L21 Ni2HfAl
functional: PBEsol, quasi-harmonic to first order
PBEsol coefficient of linear thermal expansion (CLTE) at 300 K, averaged over the three axes: 10.8 ×10⁻⁶ K⁻¹
DFT-PBEsol average linear TEC in the range 300–1000 K: 11.4 ×10⁻⁶ K⁻¹
average Grüneisen parameter at 300 K (PBEsol): 1.92

AsTe (Fm-3m)
functional: PBEsol, quasi-harmonic to first order
PBEsol coefficient of linear thermal expansion (CLTE) at 300 K, averaged over the three axes: 19.5 ×10⁻⁶ K⁻¹
average Grüneisen parameter at 300 K (PBEsol): 2.50
thermal pressure coefficient αK_T at 300 K (PBEsol): 4.10 MPa/K